With LDA (VWN), we obtain for InGaNAs in P3m1, no. 156 a DOS within ~0.2 eV of EF of 0.283 states/eV per atom.
With PBEsol, we obtain for Zr3Pt in P63/mmc, no. 194 a DOS within ~0.2 eV of EF of 1.080 states/eV per atom.
With LDA, we obtain for TaNbAl6 in C2/m (at 8 GPa) a DOS within ~0.2 eV of EF of 0.125 states/eV per atom.
With PBEsol, we obtain for Zr2TaNb2N5 in R3m, no. 160 a DOS within ~0.2 eV of EF of 0.402 states/eV per atom.
Calculations on copper monoxide in P42/mmc, no. 131 (under 4 GPa pressure) with PBE+D3(BJ) yield a DOS within ~0.2 eV of EF of 0.553 states/eV per atom and an average Fermi velocity of 3.001 10⁵ m/s.
With PBEsol, we obtain for ZrTaNb2N4 in Pmm2, no. 25 (+2.4% equibiaxial strain in (001), other strain components zero) a DOS within ~0.2 eV of EF of 0.373 states/eV per atom, an energy difference ΔE with respect to the unstrained lattice of 27.77 meV atom⁻¹ and a mean in-plane normal stress in the tension-positive convention of 16.68 GPa.
Calculations on CuZn3Sn2 in Pmm2, no. 25 (under biaxial strain of +1.5% in the (100) plane) with LDA yield a DOS within ~0.2 eV of EF of 0.293 states/eV per atom and a mean in-plane normal stress in the tension-positive convention of 2.506 GPa.
With RPBE, we obtain for CdGa2SiO6 in P-6m2 (on the lattice of CdIn2SiO6) a DOS within ~0.2 eV of EF of 0.066 states/eV per atom.
With PBEsol, we obtain for CoNiSi in P3m1, no. 156 a DOS within ~0.2 eV of EF of 0.720 states/eV per atom.
Calculations on Pt3Fe2Ni in Pmm2 (on the lattice of Mn3Fe2Ni) with PBE yield a DOS within ~0.2 eV of EF of 1.065 states/eV per atom, a spin polarization near the Fermi level of 26.80 % and a largest atomic spin magnetic moment of 1.960 Bohr magnetons.
With rev-vdW-DF2, we obtain for ZrTi2Si2Ge in Cmmm, no. 65 (-0.75% strain applied along the [100] axis) a DOS within ~0.2 eV of EF of 0.555 states/eV per atom, an energy difference ΔE with respect to the unstrained lattice of 0.418 meV atom⁻¹ and a stress along the uniaxial loading direction (positive for tension) of -1.097 GPa.
With r²SCAN, we obtain for FePtNi in P3m1, no. 156 (under biaxial strain of +1% in the (0001) plane) a DOS within ~0.2 eV of EF of 0.789 states/eV per atom, an average Fermi velocity of 4.298 10⁵ m/s, a spin polarization near the Fermi level of -58.98 % and a largest atomic spin magnetic moment of 3.075 Bohr magnetons.
With r²SCAN, we obtain for D019 V3Sn (under 8 GPa pressure) a DOS within ~0.2 eV of EF of 1.137 states/eV per atom.
Calculations on TiTaO4 in Cmmm, no. 65 with RPBE yield a DOS within ~0.2 eV of EF of 0.522 states/eV per atom, a spin polarization near the Fermi level of 69.64 % and a largest atomic spin magnetic moment of 0.572 Bohr magnetons.
Calculations on LiIn in Fd-3m with r²SCAN yield a DOS within ~0.2 eV of EF of 0.149 states/eV per atom.
Calculations on Fe3Mn in P4/mmm, no. 123 with PBEsol yield a DOS within ~0.2 eV of EF of 1.120 states/eV per atom, an average Fermi velocity of 2.730 10⁵ m/s, a spin polarization near the Fermi level of 47.66 % and a largest atomic spin magnetic moment of 2.042 Bohr magnetons.